Sc2Al (P63/mmc): calculated and measured properties

Lattice constant a
- measured: 4.888 Å (Ni2In type, powder, X-ray diffraction)
- calculated, vdW-DF3-opt2: 4.863 Å
- calculated, r²SCAN: 4.891 Å
- calculated, SCAN: 4.879 Å
- calculated, DFT-LDA: 4.795 Å
- calculated, GGA-PBEsol: 4.85 Å
- calculated, AM05: 4.857 Å
- calculated, vdW-DF2: 4.928 Å
- calculated, GGA-PBE: 4.897 Å
- calculated, HSE: 4.883 Å
- calculated, MS2: 4.872 Å
- calculated, RPBE: 4.944 Å
- calculated, PBE0: 4.888 Å
- calculated, r2SCAN0: 4.892 Å
- calculated, rVV10: 4.887 Å

Lattice constant c
- measured: 6.166 Å (Ni2In type, powder, X-ray diffraction)
- calculated, revPBE+D3: 6.026 Å
- calculated, HSE: 6.175 Å
- calculated, DFT-LDA: 6.004 Å
- calculated, HSE06+D3: 6.047 Å
- calculated, GGA-PBEsol: 6.086 Å
- calculated, r²SCAN: 6.168 Å
- calculated, revPBE: 6.212 Å
- calculated, r2SCANh: 6.16 Å
- calculated, GGA-PBE: 6.16 Å
- calculated, PBE0: 6.153 Å
- calculated, rev-vdW-DF2: 6.107 Å
- calculated, revTPSS: 6.114 Å
- calculated, SCAN: 6.169 Å
- calculated, AM05: 6.09 Å